Simulation summary

At the DFT (PBEsol) level, a neutral native Pd interstitial (Pd(i)) in Zr3Pd3Zn2Al (space group Amm2, No. 38) (supercell size: 27 atoms) (remark: doubtful: it relaxed to a cell whose proportions differ from the given one's by over 8%) shows a DOS within ~0.4 eV of EF of 0.616 states/eV per atom. According to PET-MAD-S 1.6 (machine-learned potential), KLaSSe (space group R3m, No. 160) (remark: without LO-TO splitting) has a highest optical phonon frequency at Γ of 213 cm^-1. At the r2SCAN meta-GGA level, TlNi3O6 (space group C2/m, No. 12) (remark: without LO-TO splitting) shows a highest optical phonon frequency at Γ of 640 cm^-1. At the DFT (PBEsol) level, a neutral vacancy on the Al sublattice (V(Al)) (site 1 of 6) in Al3NAsSb (space group Cm, No. 8) (36-site supercell, all Δμ = 0 relative to the elemental phases) (remark: doubtful) shows an energy of formation of 1.03 eV. According to HSE03, a (010)-oriented film of AuAsTe (slab thickness of about 8 Å, indexed in the ordered cell, As atoms nearest the surface replaced with Bi) has a calculated band gap of 0.00 eV. According to HSE06 hybrid DFT, a neutral native N interstitial (N(i)) in Y4ZnN3 (space group P63/mmc, No. 194) (48-site supercell, all Δμ = 0 relative to the elemental phases) (remark: doubtful: it includes the strain energy of another functional's geometry) has an energy of formation of -0.75 eV. According to DFT (PBEsol), Mg substituting for Cu in Cu2MnZrS4 (space group Fmm2) (1 in 8) has a cell length a of 7.638 angstrom, a b lattice parameter of 7.641 angstrom, a c lattice constant of 10.59 angstrom, an average of the 4 shortest interatomic distances from the doping site of 2.452 angstrom and a ΔV_atom/V_atom of -0.498 %. At the r2SCAN+SOC level, the (100) surface of MgTiIrPt (space group I-4m2) (10.3 Å film) shows a DOS within ~0.2 eV of EF of 0.703 states/eV per atom. According to HSE06 hybrid DFT, Pd8InSn2 (space group Immm, No. 71) (remark: doubtful: it includes the strain energy of another functional's geometry) has a ΔEf of -0.67 eV/atom. According to DFT (PBEsol), Co2NiGa3 (space group P-3m1) has a softest optical mode frequency at q = 0 (negative if unstable) of 67.30 cm^-1. According to DFT (PBEsol), a C-on-N substitution (C(N)) in Ti4BN2 (space group Cmcm, No. 63) (1-in-12 replacement) has a DOS within ~0.4 eV of EF of 0.488 states/eV per atom. At the rMS-RPBEl level, double perovskite Ca2CoTeO6 (remark: doubtful: it includes the strain energy of another functional's geometry) shows a ΔEf of -1.79 eV/atom. At the HSE06 hybrid DFT level, CdGePAs (space group I212121) shows a ΔEf of -0.15 eV/atom. At the r2SCAN meta-GGA level, La substituting for Sr in CsSrCO3F (space group Amm2) (1 in 4) (remark: doubtful) shows a cell spin magnetic moment of 0.188 Bohr magnetons and a maximum atom-resolved spin moment of 0.163 Bohr magnetons. At the r2SCAN meta-GGA level, the (10-11) surface of CoPd (space group R-3m) (9.1 Å film) shows a magnetic moment of 1.13 μB per atom. According to DFT (PBEsol), the Ir2NiO6 (101) surface (space group P42/mnm, No. 136) (8.0 Å slab) has a nearest-neighbor distance averaged over all atoms of 1.841 angstrom, a vertical distance between the film's topmost and bottommost nuclei of 9.404 angstrom and a minimum distance between any two atoms of 1.691 angstrom. According to MACE-MPA-0 (machine-learned potential), an O-on-S substitution (O(S)) in 2H-TaS2 (1-in-16 replacement) (remark: doubtful: it includes the strain energy of another functional's geometry) has a substitution energy E_sub of -1.79 eV. At the vdW-DF3-opt1 level, an As-on-Se substitution (As(Se)) (site 3 of 5) in Hf2Sn2S3Se5 (space group P3m1, No. 156) (1-in-15 replacement) (remark: doubtful: it includes the strain energy of another functional's geometry) shows a substitution energy E_sub of 2.02 eV. At the HSE06 hybrid DFT level, a neutral vacancy on the Ag sublattice (V(Ag)) in PdAu9Ag2 (space group P4/mmm, No. 123) (supercell size: 24 atoms) shows a DOS within ~0.4 eV of EF of 0.252 states/eV per atom. At the DFT (PBEsol) level, a (101)-oriented film of VPd3Cu2 (~13 Å thick ({301} of the parent tetragonal lattice), outermost Cu replaced by Au) shows a nearest-neighbor distance averaged over all atoms of 2.573 angstrom, a distance between the outermost atomic planes of 12.73 angstrom and a nearest-neighbor distance between a substituted site and the rest of the film of 2.728 angstrom. According to DFT (PBEsol), W2Mo8Cr (space group C2/m, No. 12) has a calculated band gap of 0.00 eV. At the r2SCAN meta-GGA level, Ag6AsPSe8 (space group Pm, No. 6) shows a crystal density of 5.793 g/cm³, a nearest-neighbor distance averaged over all atoms of 2.412 angstrom, a cell length a of 6.711 angstrom, a b lattice parameter of 8.021 angstrom, a c lattice constant of 7.375 angstrom and a lattice angle β of the conventional cell of 90.00 degrees. At the r2SCAN meta-GGA level, neutral antisite Ge on the Si sublattice (Ge(Si)) in LaIrGe2Si (space group I4mm, No. 107) (supercell size: 25 atoms) shows an average outward relaxation of the first-neighbor shell around the defect of 0.057 angstrom and a maximum host-atom displacement Δr_max of 0.059 angstrom. According to PBEsol+DMFT, Ba2PdCuP2 (space group P-6m2, No. 187) has a maximum long-time d-shell magnetic moment in the paramagnetic phase of 0.027 Bohr magnetons and a max. instantaneous d moment of 0.649 Bohr magnetons. According to DFT (PBEsol), InGaAl4P2Sb4 (space group Cm, No. 8) (remark: doubtful) has an ε∞ (isotropic average) of 12.39 and a long-wavelength refractive index n∞ averaged over polarisation directions of 3.521. According to OFR2, Y2Sc6O (space group Fm-3m, No. 225) has a DOS within ~0.4 eV of EF of 1.510 states/eV per atom. According to SevenNet-l3i5 (machine-learned potential), YCoGe2 (space group Cmcm, No. 63) has a volume per atom of 17.9 Å³ per atom. At the HSE06+D3(BJ) level, an atomically thin sheet of SnGeBi4Se8 (space group Cm, No. 8) (1 monolayer) (remark: doubtful: it includes the strain energy of another functional's geometry) shows a ΔEf of -0.30 eV/atom. At the DFT-LDA level, the Ir4PtAl5 (110) surface (space group P4/mmm, No. 123) (6.2 Å slab) shows a work function of 5.08 eV. According to r2SCAN meta-GGA, the IrCo2Al (110) surface (space group P4/mmm, No. 123) (9.2 Å slab) has a nearest-neighbor distance averaged over all atoms of 2.509 angstrom, a vertical distance between the film's topmost and bottommost nuclei of 7.978 angstrom and a minimum distance between any two atoms of 2.481 angstrom. According to optB88-vdW, KAg2VO4 (space group I-42m) has a harmonic average of the effective mass of holes over crystal directions of 1.209 m₀. At the r2SCAN+rVV10 level, CaNi2SiAs (space group I4mm, No. 107) shows a DOS within ~0.2 eV of EF of 0.604 states/eV per atom.